## orthorhombic VNa3OS3 (Cmc21, No. 36), gap: HSE06, wavelength: 589, thickness: 500
r2SCAN+rVV10 with independent particles and HSE06's gap results
IPA optical dielectric constant: 4.60

## rhombohedral Zr2Se3S (R-3m, No. 166)
r2SCAN with independent particles and r2SCAN's gap results
IPA optical dielectric constant: 11.21
spread of the absorption onset energy E_onset between polarisations: 0.23 eV